Ni2AlO4 (space group Fd-3m, No. 227); r²SCAN; volume 9.5 Å³ per atom
Nb2MoSe (space group P4/nmm); r²SCAN; magnetic moment 0.00 μB per atom
PtGe4 (space group Ccce, No. 68); r²SCAN; root-mean-square Fermi velocity 5.56 10⁵ m/s; plasma frequency along a 2.61 eV; plasma frequency along b 2.45 eV; plasma frequency along c 3.08 eV
Sc2Al4C3O3 (space group P-6m2, No. 187); r²SCAN+rVV10; shear modulus 128 GPa; Young's modulus 314 GPa